Q: What does r2SCAN meta-GGA give for a neutral W vacancy in Ta2WMo (Fm-3m) (32-atom cell)?
A: The DOS within ~0.4 eV of E<sub>F</sub> is 0.763 states/eV per atom.

Task: estimate the r2SCAN meta-GGA result for an indium atom occupying a cobalt lattice site in CsCl-type CoSi (Pm-3m, #221) (doped with 6.25% indium).
Answer: DOS within ~0.4 eV of E<sub>F</sub> 0.523 states/eV per atom, DOS spin polarization near E<sub>F</sub> -52.34 % and maximum spin magnetic moment on a single atom 0.879 Bohr magnetons

Q: What does DFT (PBEsol) give for a neutral titanium vacancy (site 2 of 2) in Ti<sub>4</sub>Nb<sub>3</sub>N<sub>7</sub> (C2/m, #12) (periodic cell with 42 atoms)?
A: The DOS within ~0.4 eV of E<sub>F</sub> is 0.386 states/eV per atom.

Q: What does DFT (PBEsol) give for a neutral zinc vacancy in Mg<sub>3</sub>Y<sub>3</sub>IrZn<sub>2</sub> (P31m, #157) (periodic cell with 27 atoms)?
A: The DOS within ~0.4 eV of E<sub>F</sub> is 0.912 states/eV per atom.

Task: estimate the N12 result for a neutral silicon vacancy (next to 3 Si) in Sn<sub>3</sub>Si<sub>4</sub>C<sub>3</sub> (Cm, #8) (periodic cell with 30 atoms).
Answer: DOS within ~0.4 eV of E<sub>F</sub> 0.246 states/eV per atom

Q: What does rVV10 give for Nb3Mo9S6As2Se16 (Cm) (far pair)?
A: The DOS within ~0.4 eV of E<sub>F</sub> is 0.485 states/eV per atom and the pair interaction energy (negative = attractive) is -0.051 eV.

Q: What does r2SCAN+SOC give for Co<sub>2</sub>AlSi<sub>2</sub> (P-3m1, #164)?
A: The DOS within ~0.4 eV of E<sub>F</sub> is 0.324 states/eV per atom.

Task: estimate the WC result for Ag<sub>3</sub>Cd<sub>2</sub>BiO<sub>6</sub> (C2/m, #12).
Answer: DOS within ~0.4 eV of E<sub>F</sub> 0.293 states/eV per atom

Task: estimate the DFT (PBEsol) result for PdPtNi<sub>2</sub>Ge<sub>2</sub> (P2<sub>1</sub>/m, #11).
Answer: DOS within ~0.4 eV of E<sub>F</sub> 0.246 states/eV per atom

Q: What does v2-sregTM give for neutral antisite aluminum on the titanium sublattice in TiAl<sub>7</sub> (P2/m, #10) (periodic cell with 32 atoms)?
A: The DOS within ~0.4 eV of E<sub>F</sub> is 0.451 states/eV per atom.

Q: What does DFT (PBEsol) give for a neutral palladium vacancy (next to 1 Al, 2 In and 9 Pd) in Pd<sub>8</sub>InAl<sub>2</sub> (P-1, #2) (periodic cell with 33 atoms)?
A: The DOS within ~0.4 eV of E<sub>F</sub> is 0.427 states/eV per atom.

Task: estimate the HSE03+SOC result for BaCaNi2Si2 (P4mm).
Answer: DOS within ~0.4 eV of E<sub>F</sub> 0.582 states/eV per atom

Task: estimate the TPSS result for osbornite (TiN).
Answer: DOS within ~0.4 eV of E<sub>F</sub> 0.411 states/eV per atom

Task: estimate the HSE06 hybrid DFT result for a neutral F vacancy (next to 1 Cu and 1 Ni) in Tl2CuNiF6 (P4/mmm) (30-atom cell) (remark: not the ground state; doubtful: the run may have ended in a false, metastable or unconverged electronic or spin state).
Answer: DOS within ~0.4 eV of E<sub>F</sub> 0.068 states/eV per atom and DOS spin polarization near E<sub>F</sub> -100 %

Task: estimate the r2SCAN meta-GGA result for neutral hydrogen at an interstitial site in TaW<sub>2</sub>B<sub>4</sub> (Immm, #71) (periodic cell with 35 atoms).
Answer: DOS within ~0.4 eV of E<sub>F</sub> 0.305 states/eV per atom

Q: What does HISS give for Zr<sub>5</sub>S<sub>8</sub> (R-3m, #166) (remark: doubtful)?
A: The DOS within ~0.4 eV of E<sub>F</sub> is 0.304 states/eV per atom.

Q: What does DFT (PBEsol) give for a neutral H interstitial in Pt2NiCuAl2 (R3m) (24-atom cell)?
A: The DOS within ~0.4 eV of E<sub>F</sub> is 0.546 states/eV per atom.

Task: estimate the mBEEF result for TiCo4Al5 (P4/mmm).
Answer: DOS within ~0.4 eV of E<sub>F</sub> 0.452 states/eV per atom

Q: What does HSE06 hybrid DFT give for a neutral silver vacancy (site 1 of 2) in Ag<sub>4</sub>GeSb<sub>3</sub>Te<sub>8</sub> (R-3m, #166) (periodic cell with 32 atoms)?
A: The DOS within ~0.4 eV of E<sub>F</sub> is 0.274 states/eV per atom.

Q: What does DFT (PBEsol) give for a neutral Nb vacancy in NbSi7C8 (P-4m2) (64-atom cell)?
A: The DOS within ~0.4 eV of E<sub>F</sub> is 0.138 states/eV per atom.

Q: What does optPBE-vdW give for a vanadium atom occupying an aluminum lattice site in Ti<sub>5</sub>Al<sub>2</sub>C<sub>3</sub> MAX phase (1 in every 8 substituted)?
A: The DOS within ~0.4 eV of E<sub>F</sub> is 0.468 states/eV per atom, the DOS spin polarization near E<sub>F</sub> is 4.22 %, the total magnetic moment per cell is 2.182 Bohr magnetons and the maximum spin magnetic moment on a single atom is 1.462 Bohr magnetons.

Task: estimate the SG4 result for a neutral Ti-on-Ta antisite (6-fold site) in Ti3Ta3Si4 (C2) (30-atom cell).
Answer: DOS within ~0.4 eV of E<sub>F</sub> 0.410 states/eV per atom

Q: What does DFT (PBEsol) give for neutral hydrogen at an interstitial site in TiMo<sub>5</sub>Pt<sub>2</sub> (P-4m2, #115) (periodic cell with 32 atoms)?
A: The DOS within ~0.4 eV of E<sub>F</sub> is 0.973 states/eV per atom.

Task: estimate the DFT (PBEsol) result for a zinc atom occupying a silver lattice site in SrAg<sub>2</sub>GaSn (I4mm, #107) (1 in every 10 substituted).
Answer: DOS within ~0.4 eV of E<sub>F</sub> 0.410 states/eV per atom

Q: What does DFT (PBEsol) give for Mg4Au5Al (P4/mmm) (remark: doubtful)?
A: The DOS within ~0.4 eV of E<sub>F</sub> is 0.250 states/eV per atom.

Task: estimate the MS-PBEl result for a tungsten atom occupying a titanium lattice site (site 3 of 3) in Ti<sub>3</sub>PtSi<sub>4</sub> (Pm, #6) (1 in every 12 substituted).
Answer: DOS within ~0.4 eV of E<sub>F</sub> 0.552 states/eV per atom

Q: What does HISS give for a neutral Nb vacancy (next to 12 Nb and 2 W) in Nb5W (Cmmm) (24-atom cell)?
A: The DOS within ~0.4 eV of E<sub>F</sub> is 0.974 states/eV per atom.

Q: What does AM05 give for a gold atom occupying a rhodium lattice site in Zr<sub>6</sub>RhSn (Pm-3, #200) (1 in every 4 substituted)?
A: The DOS within ~0.4 eV of E<sub>F</sub> is 1.086 states/eV per atom.

Q: What does HSE06 hybrid DFT give for Sc4AsSb3 (Cmmm)?
A: The DOS within ~0.4 eV of E<sub>F</sub> is 0.122 states/eV per atom.

Q: What does HSE06 hybrid DFT give for a cadmium atom occupying a calcium lattice site in CaZnPtGe<sub>2</sub> (I-4m2, #119) (1 in every 5 substituted)?
A: The DOS within ~0.4 eV of E<sub>F</sub> is 0.269 states/eV per atom.

Task: estimate the DFT-LDA result for a neutral Ca vacancy (next to 3 Al, 6 Ca and 5 Mg) in Ca3Mg2Al (Cmmm) (36-atom cell).
Answer: DOS within ~0.4 eV of E<sub>F</sub> 0.757 states/eV per atom

Q: What does r2SCAN+SOC give for MoZn<sub>3</sub> (Pm-3m, #221)?
A: The DOS within ~0.4 eV of E<sub>F</sub> is 0.232 states/eV per atom.